DFT results

Cu4RhCa [F-43m], neutral Ca-site vacancy, 24-atom cell, from the pure elements / r2SCAN+D3(BJ)-ATM / defect formation enthalpy ΔHf: 3.22 eV